Calculated properties

We ran RPBE-D3//r2SCAN+rVV10 on AlCl3 adsorbed on the clean GaN(10-10) surface (molecular adsorption, coverage 1.01 nm⁻²) (remark: not checked against measurements; counts from the monomer, though the vapour can be largely dimers; at best metastable, as a reacted form is lower in r2SCAN+rVV10) and found that its energy of adsorption, negative when adsorption is favorable is -3.06 eV.